Calculated properties

amorphous-phase InGaZnO4, Zn atom (bonded to 4 O; 2.30 Å from the defect) at an O vacancy holding one H (charge -1; as H on metal; the missing O was bonded to 2 Ga and 1 Zn; nearest metals In at 2.0 Å, In at 2.1 Å, In at 2.4 Å, Ga at 2.8 Å and Ga at 3.5 Å) by r2SCAN (remark: not checked against measurements; a learned potential made the glass; it may ionize in a larger cell; metals trap two of the electrons, and in HSE06 such forms are almost never as stable as charge +1; without the cell's charged background, about 0.2 eV higher per unit of positive charge; with the core hole its sign may differ) -> initial-state contribution to the Zn 1s binding energy shift from the average over Zn atoms in the defect-free film 0.21 eV, Zn 1s binding energy shift in the initial-state approximation, relative to the same atom without the defect -0.30 eV